Calculated properties

compound, symmetry, functional, result
GdTaOs2, Fm-3m, r2SCAN meta-GGA, density 16.89 g/cc; cohesive energy E_c 7.17 eV/atom; density of states at the Fermi level 0.154 per eV per atom
scandium zirconium sulfide Sc2ZrS5, C2/m, r2SCAN+D3, density 3.22 g/cc; E_compound − E_competing phases 24 meV/atom